DFT results

| compound | symmetry | case | theory | result |
|---|---|---|---|---|
| As1 Np1 Se1 | No. 11 | (001)-oriented surface, top layer Se, then Np | DFT (r2SCAN) | shift of the outer Se atoms toward the vacuum, relative to the slab midplane 0.09 angstrom |
| Zn4Te3Se | P-43m | Eu on Zn's site | r2SCAN+rVV10 with HSE06 band edges | number of singly occupied orbitals in the +1 charge state 6; number of singly occupied orbitals in the 0 charge state 7 |
| Mo1 Se8 W3 | No. 187 | V_Se defect, 2h site at (1/3, 2/3, 0.44) | r2SCAN+rVV10 with HSE06 band edges | zero-phonon line (ZPL) for hole capture at q = -1 0.89 eV; Franck-Condon shift d_FC for capture of a hole by a center of charge -1 0.07 eV; PL peak position for radiative hole capture by the -1 charge state 0.82 eV; emission FWHM at 300 K for hole capture in charge state -1 0.14 eV |
| Cd3 S2 Se1 | No. 43 | S_Se defect, in the growth regime where the defect forms most readily | r2SCAN+rVV10 with HSE06 band edges | E_f(q = +2, E_F = E_VBM) 0.96 eV; E_f(q = 0, E_F = E_VBM) -0.02 eV |